{"compound": "a-InGaZnO4:H_i", "system": "model 5 (168 atoms/cell)", "method": "HSE", "remark": "a learned potential made the glass; the activation energy is too high, to judge by measurements", "effective long-range hopping barrier with the deepest site as energy zero, charge +1 [eV]": 1.32}
{"compound": "amorphous Ga2O3", "system": "O atom (bonded to 4 Ga; to 3 Ga without the defect; 3.09 Å from the defect) at interstitial H (charge -1; as a hydroxyl; nearest metals Ga at 2.6 Å, Ga at 2.6 Å, Ga at 2.8 Å, Ga at 2.8 Å and Ga at 2.9 Å)", "method": "HSE06 on r2SCAN geometries", "remark": "such values missed their lab check; a learned potential made the glass; metals trap two of the electrons, and in HSE06 such forms are almost never as stable as charge +1; the sign means little, as η is near 1", "nuclear quadrupole coupling constant C_Q of ¹⁷O [MHz]": 2.06}
{"compound": "free-standing Hf0.5Zr0.5O2 slab (parent phase: polar orthorhombic Pca21, orientation: (001), cation layers: 2)", "system": "polarization along c, alternating Hf and Zr planes, 1 F⁻ adsorbed on the positive surface and as many O replaced by F on the negative surface per 26 Å² cell", "method": "one-shot HSE06 on r2SCAN+rVV10 orbitals and geometries", "remark": "not checked against measurements; it may have no barrier to the lower form; only metastable; the k-mesh can miss a band edge", "bulk-referenced electron affinity (positive polarization face) [eV]": 2.70, "χ (bulk CBM, P⁻ surface) [eV]": 2.67}
{"compound": "baddeleyite-type hafnia", "system": "substitutional sulfur on the oxygen site, lowest-energy structure taken separately for each charge", "method": "HSE", "remark": "the supercell may bias an open shell's anisotropy; not checked against measurements", "defect level E(0/-1) − Ev, hydrostatic strain with ΔV/V₀ = -1.5% [eV]": 5.631, "defect level E(0/-1) − Ev, hydrostatic strain with ΔV/V₀ = +1.5% [eV]": 5.521, "thermodynamic transition level ε(0/-1) relative to the valence band maximum under -2% biaxial strain in the (001) plane [eV]": 5.648, "thermodynamic transition level ε(0/-1) relative to the valence band maximum under +2% biaxial strain in the (001) plane [eV]": 5.512, "(0/-1) charge transition level above the VBM at -1% strain under uniaxial stress along [100] [eV]": 5.628, "(0/-1) charge transition level above the VBM at +1% strain under uniaxial stress along [100] [eV]": 5.510}